Computed values

At the r2SCAN+rVV10 level, a free-standing (101) slab of polar orthorhombic (Pca21) Hf0.5Zr0.5O2 with 8 cation layers (polar axis c, Hf and Zr in alternate planes, with 3 HF taken up on each face per 37 Å² cell) (remark: not checked against measurements; it may have no barrier to the lower form; only metastable) shows a change from the bulk in the spacing between cation layers 7 and 8 (counted from the polarization's positive face) of 0.9 %.